DFT results

compound, space group, system, method, remark, result
Si₃H₈* → SiH₃SiH₂* + SiH₃* on Si-terminated NbSi₂(101̄2), -, -, rev-vdW-DF2, not checked against measurements, reaction energy (each species adsorbed separately) -0.98 eV
gas-phase reaction ZrCl3(OEt) → ZrHCl3 + MeCHO, -, -, r2SCAN-D4//PBE0-D3(BJ), not checked against measurements, reaction enthalpy at 298 K 274.2 kJ/mol
polar orthorhombic Hf₀.₅Zr₀.₅O₂ (space group 29) with a cation-site Ge fraction of 6.25%, -, "ε = 0% (biaxial), (001) film, Hf₁₅Zr₁₅Ge₂O₆₄ SQS supercell, uniform P reversal, oxygen moving across the cation planes via a Pbcm structure", HSE06 on r2SCAN+rVV10 geometries, not checked against measurements, switching barrier 203.3 meV per formula unit
formation of GeF(SiH₃)₂(OSiH₃) and SiH₄ from HF and Ge(SiH₃)₃(OSiH₃) in aqueous solution, -, "in pure water, 1 M undissociated molecules, continuum solvation only", PBE0-D3(BJ)/SMD//B3LYP-D4, checked against only a few measurements; the continuum hydrates HF too weakly, Gibbs energy of reaction at 25 °C -35.5 kJ/mol
HfO₂, No. 29, "Pdᵢ diffusion, path: the lowest for long-range travel along one line, charge +2", HSE06, a rival form or path lies close; not checked against measurements, migration volume (positive if pressure raises the barrier) 6.1 Å³; slope of the migration barrier with tensile biaxial strain in the (001) plane -72 meV/%; slope of the migration barrier with tensile strain under uniaxial stress along [100] -41 meV/%
ScCu₂, No. 139, crystal structure from r2SCAN, r2SCAN, -, ballistic conductance per area (across the (001) plane) 0.470 ×10¹⁵ S/m²; ballistic conductance per area (across the (100) plane) 0.533 ×10¹⁵ S/m²; ballistic conductance per area (across the (110) plane) 0.573 ×10¹⁵ S/m²; ballistic conductance per area (across the (101) plane) 0.538 ×10¹⁵ S/m²; ballistic conductance per area (across the (111) plane) 0.567 ×10¹⁵ S/m²
alpha-Al₂O₃, No. 167, "Zn-on-Al substitution (Zn_Al), charge 0, spin 1/2, about C1 symmetry, nucleus: O with 3 Al at 1.85 to 1.96 Å and 1 Zn at 1.92 Å, 3.94 Å from the atom with the most spin", PBEsol on HSE06 geometries, not a gapped ground state in this method, isotropic ¹⁷O hyperfine coupling a -16.0 MHz; axial ¹⁷O hyperfine coupling b (A∥ = a + 2b) -23.3 MHz; quadrupole coupling eQVzz/h of ¹⁷O -3.63 MHz; net spin on the atom (in its Voronoi cell) 0.143 electrons
Mo, No. 229, "fluorine interstitial at an edge dislocation with Burgers vector b = 1/2⟨111⟩, Burgers vector b = 1/2⟨111⟩, ξ = ⟨112⟩, glide on (110), linear defect density of 1 per 7.7 Å", PBEsol, -, distance from F to its nearest atom (in the bulk) 2.02 Å; Löwdin charge of F (in the bulk) -0.32 e
diamond cubic Si, No. 227, "Fe at an interstitial site (Feᵢ), charge +1, spin 3/2, about C3v symmetry, nucleus: Si with 4 Si at 2.33 to 2.35 Å, 4.8 Å from the atom with the most spin", r2SCAN on HSE06 geometries, the isotropic part lacks core polarization, isotropic ²⁹Si hyperfine coupling a -6.33 MHz; axial ²⁹Si hyperfine coupling b (A∥ = a + 2b) -1.84 MHz
SiCl3 adsorbed on Co(0001), -, -, rev-vdW-DF2, -, shortest bond from adsorbate Cl to surface Co 2.50 Å; shortest bond from adsorbate Si to surface Co 2.17 Å; longest Cl-Si bond length within the adsorbate 2.19 Å
gas-phase SiClI fragmenting into SiI and atomic chlorine, -, -, B2GP-PLYP-D3(BJ)//ωB97X-D3(BJ), not checked against measurements, bond dissociation energy at 0 K 4.24 eV
"P42/nmc-phase Hf₀.₅Zr₀.₅O₂ whose cation sites are 6.25% Ca and whose O sites are 3.12% vacant, the vacancies compensating the dopant", -, "in-plane lattice fixed to the polar phase's (111) plane at +2% biaxial strain, most stable orientation of this phase, one Hf₁₅Zr₁₅Ca₂O₆₂ special quasirandom structure", r2SCAN+rVV10, "this method missed its lab check; the tetragonal cell is distorted, and is tetragonal only on average", "mean static permittivity (at fixed strain) 32.0; static permittivity normal to the film (at fixed strain, with its fourfold axis at about 55° to the film's normal) 23.9; lowest principal static permittivity (at fixed strain) 23.0; middle principal static permittivity (at fixed strain) 28.5; highest principal static permittivity (at fixed strain) 44.6"
C, No. 227, "substitutional Gd (Gd_C), 1E20 defects/cc, defect charge -1, free-carrier scattering off", PBEsol (partly with r2SCAN force constants) + T-matrix and Boltzmann transport, "the same calculation in r2SCAN missed its lab check on dopants that give free carriers; from a small supercell, whose images affect the defect strongly", lattice thermal conductivity at 300 K (free paths limited by boundaries to 20 nm) 60.0 W/(m K); lattice thermal conductivity at 300 K (free paths limited by boundaries to 100 nm) 150 W/(m K); lattice thermal conductivity at 300 K (free paths limited by boundaries to 1000 nm) 265 W/(m K)
NH₂* → NH* + H* on Ru(101̄1), -, -, harmonic transition-state theory on r2SCAN+rVV10//rev-vdW-DF2, the same calculation in rev-vdW-DF2 missed its lab check on barriers, "log10 of the forward rate constant in s⁻¹ (200 °C) 7.3; log10 of the forward rate constant in s⁻¹ (300 °C) 8.3; log10 of the forward rate constant in s⁻¹ (400 °C) 9.1; log10 of the backward rate constant in s⁻¹ (300 °C, per site at unit coverages) 0.6"
gas-phase reaction Ru(EtCp)(dmpd) → Ru(dmpd) + EtCp, -, "dmpd: 2,4-dimethylpentadienyl", ωB97M(2)//PBE0-D3(BJ), not checked against measurements; far from the other functionals, bond dissociation enthalpy at 298 K 578.1 kJ/mol
amorphous 1:3:6 indium-gallium-zinc oxide, -, "Zn atom (bonded to 4 O; 3.05 Å from the defect) at interstitial H (charge -1; as a hydroxyl; nearest metals Zn at 2.5 Å, Zn at 2.5 Å, Zn at 2.6 Å, Zn at 2.8 Å and Zn at 3.0 Å)", LAK on r2SCAN geometries, "such values missed their lab check; a learned potential made the glass; it may ionize in a larger cell; metals trap two of the electrons, and in HSE06 such forms are almost never as stable as charge +1", quadrupole coupling C_Q of ⁶⁷Zn -22.9 MHz
ZrIr, No. 63, -, HSE06, not checked against measurements, Fermi surface area summed over both spins 16.6 Å⁻²; mean Fermi velocity 7.23 ×10⁵ m/s; density of states at the Fermi level 0.282 states/(eV atom)
SiF on the Si-terminated (111) surface of NiSi₂, -, -, RPBE//rev-vdW-DF2, the same calculation in rev-vdW-DF2 missed its lab check, "formation energy (against HF(g), SiH4(g) and H2(g)) -0.65 eV"
OH-terminated amorphous SiO₂ (4.1 OH nm⁻²), -, "reaction MoF6 → MoF5* + F* at a full inhibitor layer of acetylacetone (enol) (bound by Hacac → C5H7O2* + H*; 0.7 per nm²), lateral cell area: 1.45 nm²", HSE06-D3(BJ)//r2SCAN+rVV10, "not checked against measurements; a product has no bond to the surface, and might desorb; one patch of a glass that a learned potential made; the slab has a lower form", reaction energy (from the separated reactants to the adsorbed products) -1.33 eV
Zr-doped Cu Σ5 (310)[001] symmetric tilt grain boundary (fcc), -, 1 solute atom per 0.81 nm², PBEsol, only its sign in r2SCAN was checked against measurements, Rice-Wang change in the work of separation per solute atom (negative if embrittling) (solute left where the cleavage finds it) 1.40 eV
amorphous Ga-Zn-O with Ga:Zn = 1:1, -, "Zn atom (neighbours O at 1.89, 1.97 and 2.02 Å; nearest metal Ga at 2.78 Å; 1.72 Å from the defect) at an O vacancy (charge +1; the missing O was bonded to 1 Ga and 2 Zn; nearest metals Zn at 1.7 Å, Ga at 1.9 Å, Zn at 2.1 Å, Ga at 3.1 Å and Ga at 3.4 Å)", r2SCAN, not checked against measurements; a learned potential made the glass; the isotropic part lacks core polarization; this form is never the stable one in HSE06, isotropic ⁶⁷Zn hyperfine coupling 147 MHz; principal ⁶⁷Zn hyperfine value (smallest in size) 134 MHz; principal ⁶⁷Zn hyperfine value (middle in size) 138 MHz; principal ⁶⁷Zn hyperfine value (largest in size) 169 MHz
wurtzite GaN with 16.7% Lu on the cation sublattice, -, "(0001) layer biaxially strained by -1%, one quasi-random Ga₄₀Lu₈N₄₈ structure, one polar domain", r2SCAN, not checked against measurements, elastic constant C11 312 GPa; elastic constant C12 142 GPa; elastic constant C13 116 GPa; elastic constant C33 313 GPa; elastic constant C44 78 GPa
hydrogen-free silicon oxycarbide glass with 9 atomic percent carbon (simulated as Si₄₂C₁₀O₆₄), -, "reaction Si-O + H2O → Si-OH + H-O of one molecule with one Si-O bond, one representative site, d(Si–O) = 1.63 Å, ∠Si–O–Si = 139°, attacked Si bound to 3 O + 1 C, leaving O to 2 Si", r2SCAN on r2SCAN+rVV10 geometries, "barely checked against measurements; the glass is a bond-switching model; other bonds change too; probably about 0.2 eV too low, to judge by coupled cluster on molecules; the highest of 3 saddles", transition-state energy (relative to the free gas and the empty glass) 2.18 eV
third intermediate in the aqueous cleavage of the Ge-O bond of GeF3-OSiH3 (a cluster model of SiGe's oxide) by H2O2 (keeping its O-O bond), -, "3 further explicit waters, etchant at 1 mol/L, associative path; at this point: adduct", B3LYP-D4/C-PCM, -, Ge-O distance (bond to the leaving group) 2.010 Å
MoP, No. 187, "self-supporting film (orientation (112̄0), thickness 0.49 nm), 3 monolayers", PBEsol on rescaled r2SCAN geometries, -, density of states at the Fermi level 0.327 states/(eV atom)
gaseous Li(OAc), -, name: (acetato)lithium, ωB97M-V//ωB97X-D3(BJ), more diffuse functions might bind the anion more, Li 2s share of the extra electron's orbital in the relaxed anion 68 %; share of the extra electron's orbital in the relaxed anion that lies outside the free atoms' occupied shells 29 %; root-mean-square radius of the extra electron's orbital in the relaxed anion 4.2 Å
isolated neutral Si–Sn atom pair, -, "lowest electronic state found, head-on collision, vs. center-of-mass energy", scalar-relativistic PBE0, not checked against measurements, distance of closest approach (at 1 eV) 1.850 Å; distance of closest approach (at 3 eV) 1.751 Å; distance of closest approach (at 10 eV) 1.554 Å; distance of closest approach (at 30 eV) 1.308 Å; distance of closest approach (at 100 eV) 1.022 Å; distance of closest approach (at 300 eV) 0.791 Å
gaseous SiMe3(acac)⁻, -, "doublet, anion of: (acetylacetonato)trimethylsilane", ωB97X-D3(BJ), -, smallest C-Si-O angle 84 degrees; largest C-Si-O angle 176 degrees; O-Si-O angle 90 degrees
amorphous HfF4, -, "ligand transfer F* + Hhfac → hfac* + HF, which hands hfac to a top Hf atom (originally bonded to 6 F), 1.39 nm² cell", RPBE//r2SCAN+rVV10, not checked against measurements; one site of one small amorphous model; the product has a lower form, reaction energy (from the separated reactants to the separated products) 1.52 eV; desorption energy of the gaseous product 0.08 eV
hydrogen interstitial (H_i) in amorphous Ga-Zn oxide with Ga:Zn = 5:1, -, "model 1 (174 atoms/cell), Fermi level at EC, reservoir ½H₂", r2SCAN, a learned potential made the glass; not checked against measurements; includes a lasting rearrangement of the glass, "formation energy at the most stable site (charge -1, as a hydroxyl beside two trapped electrons) 0.50 eV"
SiO₂ glass with six Si atoms per OH group (represented by Si₃₆O₇₅H₆), -, "one Xe atom, saddle point at a single cell's diffusion bottleneck, in an Si12O12 ring, centered 2.36 Å from the closest atom of the guest-free glass, closest contact d(Xe–O) = 2.89 Å", r2SCAN+rVV10, the glass is a bond-switching model, Bader charge of Xe 0.05 e; largest displacement of an atom of the glass 0.96 Å; strain energy of the glass 0.59 eV
beta-Si₃N₄, -, "Rh-on-Si substitution (Rh_Si), lowest formation energy configuration for each q", HSE06, the supercell may bias an open shell's anisotropy; a doubtful electronic state; it may have changed its form; not checked against measurements, transition level above the valence band top at -2% biaxial strain in the (001) plane (+1/0) 1.050 eV